Computed values

the reaction MoO(OH)Cl2* → MoOCl2* + OH* on Mo(110) by harmonic transition-state theory on rev-vdW-DF2 (remark: this method missed its lab check on barriers; the saddle has no imaginary mode on a rigid slab; further bonds break past the saddle) => base-10 logarithm of the forward reaction rate constant in s⁻¹ at 200 °C 8.1, base-10 logarithm of the forward reaction rate constant in s⁻¹ at 300 °C 9.0, base-10 logarithm of the forward reaction rate constant in s⁻¹ at 400 °C 9.6, 300 °C reverse rate constant per site at unit coverages, log10(k/s⁻¹) 6.5
reaction Ru(EtCp)(dmpd)* + H* → Ru(EtCp)* + Hdmpd* on Ru(10-15), Hdmpd: 2,4-dimethyl-1,3-pentadiene, dmpd: 2,4-dimethylpentadienyl by harmonic transition-state theory on r2SCAN+rVV10//rev-vdW-DF2 (remark: the same calculation in rev-vdW-DF2 missed its lab check on barriers; the barrier may be far too high, as the path may not begin at the reactant's lowest pose; only an estimate, as no saddle converged) => log10 of the forward rate coefficient in s⁻¹ per surface site at 200 °C, for unit coverages of the reactants -6.3, log10 of the forward rate coefficient in s⁻¹ per surface site at 300 °C, for unit coverages of the reactants -2.9, log10 of the forward rate coefficient in s⁻¹ per surface site at 400 °C, for unit coverages of the reactants -0.5, 300 °C reverse rate constant per site at unit coverages, log10(k/s⁻¹) -18.8